Calculated properties

We ran r2SCAN+rVV10 on KLi2P2Th (P-3m1, #164) and found that its magnetic moment per atom is 0.00 μ_B/atom. We ran r²SCAN on InMg2Sc3 (P-3m1, #164) and found that its magnetic moment per atom is 0.00 μ_B/atom. When Heusler Ru2MnSi (Fm-3m) is calculated with r²SCAN, the magnetic moment per atom is 0.00 μ_B/atom. When MgCd2As2 (P-3m1) is calculated with r2SCAN+rVV10, the magnetic moment per atom is 0.00 μ_B/atom. We ran PBE on Ca2TlGa (Fm-3m) and found that its magnetic moment per atom is 0.00 μ_B/atom. We ran vdW-DF3-opt2 on O4PSb (P2_1/m, #11) and found that its magnetic moment per atom is 0.00 μ_B/atom. When F8Hg2NaTa (P-31c, #163) is calculated with HSE06, the magnetic moment per atom is 0.00 μ_B/atom. When Cs2F5OV (Imm2, #44) is calculated with r2SCAN+rVV10, the magnetic moment per atom is 0.00 μ_B/atom. We ran r2SCAN+rVV10 on Ba3O4Pb (R3m, #160) and found that its magnetic moment per atom is 0.00 μ_B/atom. When Ag2BaGeSe4 (I222, #23) is calculated with r²SCAN, the magnetic moment per atom is 0.00 μ_B/atom. When CsHgNbTe4 (I-4, #82) is calculated with r²SCAN, the magnetic moment per atom is 0.00 μ_B/atom. When BiBrS (Pmmn, #59) is calculated with r2SCAN+rVV10, the magnetic moment per atom is 0.00 μ_B/atom.